Q: What does r²SCAN give for a (100) film of TiIrO4 (about 10 Å thick ({110} on the underlying tetragonal axes), with Se for the outermost O)?
A: The work function is 6.09 eV.

Task: estimate the GGA-PBEsol result for the Pt_Co defect (site 2 of 2) in Co6 Mo1 Nb1 (P-6m2, No. 187) (substituted fraction x = 1/18).
Answer: substitution energy -0.35 eV

Q: What does GGA-PBEsol give for the Oᵢ⁰ defect in β-tungsten silicide (in the tungsten-rich limit, using a cell of 27 atoms)?
A: The defect formation energy is 1.18 eV.

Q: What does r²SCAN give for the O_C defect in C1 Ge1 Si2 (Pmm2, No. 25) (substituted fraction x = 1/8)?
A: The density of states within about 0.4 eV of the Fermi level is 0.060 states/eV per atom.

Task: estimate the GGA-PBE result for Co1 Ge4 Si11 (Cm, No. 8) (two solute atoms far from each other) (remark: doubtful: it includes the strain energy of another functional's geometry).
Answer: interaction energy of the pair (negative for attraction) -0.277 eV

Task: estimate the vdW-DF-cx result for the V_Si⁰ defect (site 3 of 3) in Hf1 O8 Si3 (P2, No. 3) (24-atom supercell).
Answer: net spin moment of the cell 4 μB and largest spin moment on one atom 0.521 μB

Q: What does GGA-PBE give for S2 Se2 Te1 Zn5(100) surface (I-4m2, No. 119) (4.0 Å thick layer)?
A: The electron affinity is 3.41 eV.

Task: estimate the PW91 result for Mg3ZnO4 (Pmm2).
Answer: theoretical widest gap near the Fermi level 1.997 eV and theoretical gap between filled and empty levels 1.997 eV

Q: What does GGA-PBEsol give for Mg1 S6 Zn5 (P31m, No. 157)?
A: The mean electronic relative permittivity is 5.638, the long-wavelength refractive index (mean over directions) is 2.374 and the birefringence (extraordinary less ordinary index) is 0.021.

In the lab, GaP (F-43m) shows a band gap of 2.25 eV (p-type).
Q: What does GGA-PBEsol give for gallium monophosphide(110) surface (5.8 Å thick layer)?
A: The theoretical band gap is 0.30 eV.

Q: What does r²SCAN give for Co1 Ni1 Ru1 Si6(100) surface (Imm2, No. 44) (7.6 Å thick layer)?
A: The density of states within about 0.2 eV of the Fermi level is 0.455 states/eV per atom.

Q: What does rSCAN give for ordered Si₁.₅Ge₀.₅C(010) surface (Cc, No. 9) (15.1 Å thick layer) (remark: doubtful: it includes the strain energy of another functional's geometry)?
A: The surface energy is 1.48 J/m2.

Task: estimate the PBE+D3(BJ) result for ordered In₀.₇₅Ga₀.₂₅Se (Pm, No. 6).
Answer: theoretical smallest direct gap 0.335 eV

In experiments on Cu2O (Pn-3m), the band gap is 2.0 eV (bulk).
Q: What does GLLB-SC give for red copper oxide (Pn-3m, No. 224)?
A: The theoretical smallest direct gap is 1.152 eV.

Q: What does BLYP give for the (10-11) surface of MgAl2 (P-3m1) (5.1 Å film)?
A: The work function is 3.14 eV.

Task: estimate the MACE-MPA-0 (machine-learned potential) result for Sb1 Sn5(010) surface (Cm, No. 8) (9.1 Å thick layer).
Answer: surface energy 0.35 J/m2